Q: What does r2SCAN+rVV10 with HSE06 band edges give for Sr on Ag's site in AgAlTeSe (space group I212121) (in the growth that favours it most)?
A: The energy of formation for net charge +1 with the electron chemical potential at the VBM is 0.49 eV, the energy of formation for net charge 0 with the electron chemical potential at the VBM is 2.53 eV and the energy of formation for net charge -1 with the electron chemical potential at the VBM is 5.04 eV.

Q: What does r2SCAN+rVV10 with HSE06 band edges give for Sn vacancy in SnTe (space group Pnma) (in the growth that favours it most)?
A: The energy of formation for net charge 0 with the electron chemical potential at the VBM is 1.00 eV, the energy of formation for net charge -1 with the electron chemical potential at the VBM is 1.00 eV and the energy of formation for net charge -2 with the electron chemical potential at the VBM is 1.01 eV.

Task: estimate the r2SCAN with HSE06 band edges result for the H_i defect in hafnium tin oxide Hf3SnO8 (space group P2) (in the growth that favours it most) (remark: further charges may be stable).
Answer: energy of formation for net charge +1 with the electron chemical potential at the VBM -2.34 eV and energy of formation for net charge -1 with the electron chemical potential at the VBM 6.92 eV

Task: estimate the r2SCAN with HSE06 band edges result for the V_Lu defect in Lu2Ge2O7 (space group P-1) (site 2i at 0.23 0.45 0.24, in the growth that favours it most) (remark: further charges may be stable).
Answer: energy of formation for net charge +3 with the electron chemical potential at the VBM 3.25 eV, energy of formation for net charge +2 with the electron chemical potential at the VBM 3.49 eV, energy of formation for net charge +1 with the electron chemical potential at the VBM 4.20 eV, energy of formation for net charge 0 with the electron chemical potential at the VBM 5.34 eV, energy of formation for net charge -1 with the electron chemical potential at the VBM 6.68 eV and energy of formation for net charge -2 with the electron chemical potential at the VBM 8.01 eV